Computed values

We ran DFT (r2SCAN) on BaSrCuO₃ [C2/m, monoclinic] (T = 300 K) and found that its lattice thermal conductivity is 5.5 W/(m K), its isotopically pure lattice thermal conductivity is 5.5 W/(m K), its lattice thermal conductivity in 100 nm grains is 3.5 W/(m K), its lattice thermal diffusivity is 2.4 mm²/s, its isochoric heat capacity is 2.31 MJ/(m³ K) and its heat capacity weighted anharmonic linewidth percent of frequency is 2.7.
We ran DFT (r2SCAN) on O 1s core electrons in R-niobia [C2/m, monoclinic] (reference: IrO2, in space group 136) and found that its binding energy from the valence band top is 528.13 eV, its binding energy shift is -1.87 eV, its initial state part of the shift is -3.13 eV and its screening part of the shift is 1.26 eV.
When GaAlS3 [Cc] is calculated with DFT (r2SCAN), the electron Frohlich coupling is 1.03, the electron polaron binding is 39 meV, the electron polaron mass is 0.46 m_e, the hole Frohlich coupling is 2.22, the hole polaron binding is 89 meV and the hole polaron mass is 2.9 m_e.
We ran r²SCAN + spin-orbit coupling on electron transport in CsICl₂ (caesium dichloroiodide) [R-3m, rhombohedral] and found that its highest power factor over relaxation time (300 K) is 31 ×10¹⁰ W/(m K² s), its highest power factor over relaxation time (600 K) is 47 ×10¹⁰ W/(m K² s) and its highest power factor over relaxation time (900 K) is 44 ×10¹⁰ W/(m K² s).
We ran r²SCAN + spin-orbit coupling on Bi₆GeTe₁₀ [R-3m, rhombohedral] (remark: The undoped crystal's own electrons and holes change the coefficient by 10 μV/K or more up to 10¹⁹ per cm³ at 300 K, up to 10²⁰ at 600 K and up to 10²⁰ at 900 K, and the second set's often at heavier doping and lower temperature too. Those values, of which some even have their sign reversed, hang on the gap, and on giving electrons and holes the same relaxation time. r2SCAN usually makes a gap too narrow. HSE06 gives these bands a gap of 0.02 eV) and found that its undoped carriers of each sign (300 K) is 2.1e+18 per cm³, its undoped carriers of each sign (600 K) is 1.4e+19 per cm³ and its undoped carriers of each sign (900 K) is 4.2e+19 per cm³.
We ran DFT (r2SCAN) on Al₃CrS₆ [R3, rhombohedral] and found that its formation energy is -1.17 eV per atom.
We ran r²SCAN and r²SCAN+rVV10 on SrTeSe₂ [Pmn2₁, orthorhombic] and found that its refractive indices for light polarised (along a) is 3.672, its refractive indices for light polarised (along b) is 2.314 and its refractive indices for light polarised (along c) is 3.260.
We ran HSE06 + spin-orbit coupling on p-type carriers in InAsS₃ [Cmc2₁, orthorhombic] and found that its Seebeck coefficient at 600 K (doping 1e+18 per cm³) is 664 μV/K, its Seebeck coefficient at 600 K (doping 1e+19 per cm³) is 466 μV/K, its Seebeck coefficient at 600 K (doping 1e+20 per cm³) is 272 μV/K and its Seebeck coefficient at 600 K (doping 1e+21 per cm³) is 103 μV/K.
We ran DFT (r2SCAN) on Zn₂Ge₃O₈ [C2/m, monoclinic] and found that its vibrational free energy (50 K) is 75 meV/atom, its vibrational free energy (100 K) is 74 meV/atom, its vibrational free energy (200 K) is 67 meV/atom, its vibrational free energy (298 K) is 53 meV/atom, its vibrational free energy (600 K) is -23 meV/atom and its vibrational free energy (1000 K) is -177 meV/atom.
We ran PBEsol + spin-orbit coupling on Pt₂In₃ [P-3m1, trigonal] and found that its phonon energy below which half of the resistivity at 77 K lies is 8.5 meV.
We ran DFT (r2SCAN) on CuSi₂P₃ [Cc, monoclinic] and found that its rms displacement at 298 K (Cu, a) is 0.087 Å, its rms displacement at 298 K (Cu, b) is 0.089 Å, its rms displacement at 298 K (Cu, c) is 0.089 Å, its rms displacement at 298 K (Si, a) is 0.075 Å, its rms displacement at 298 K (Si, b) is 0.075 Å and its rms displacement at 298 K (Si, c) is 0.076 Å.
When electron transport in MgCd₂O₃ [Cc, monoclinic] is calculated with r²SCAN + spin-orbit coupling, the highest power factor over relaxation time (300 K) is 1.8 ×10¹⁰ W/(m K² s), the highest power factor over relaxation time (600 K) is 5.1 ×10¹⁰ W/(m K² s) and the highest power factor over relaxation time (900 K) is 9.3 ×10¹⁰ W/(m K² s).
We ran DFT (r2SCAN) on ZrIrSb [F-43m] (at 300 K) and found that its frequency below which heat is carried (50%) is 79 cm-1 and its frequency below which heat is carried (90%) is 152 cm-1.
We ran PBEsol + spin-orbit coupling on TiW [Amm2, orthorhombic] and found that its highest phonon energy is 36 meV.
We ran r²SCAN + spin-orbit coupling on holes in Rb4H4Te2O10·10H2O [P-1] (remark: The holes are so heavy that they may hop rather than move in bands, which the calculation assumes) and found that its Seebeck coefficient at 900 K (doping 1e+18 per cm³) is 844 μV/K, its Seebeck coefficient at 900 K (doping 1e+19 per cm³) is 646 μV/K, its Seebeck coefficient at 900 K (doping 1e+20 per cm³) is 448 μV/K and its Seebeck coefficient at 900 K (doping 1e+21 per cm³) is 251 μV/K.
We ran r²SCAN+U and HSE06 on CaFeF₆ [P-1, triclinic] and found that its strongest infrared line is 480 cm-1, its strongest infrared line's intensity is 658 km/mol, its total infrared intensity is 2586 km/mol and its highest polar longitudinal frequency is 721 cm-1.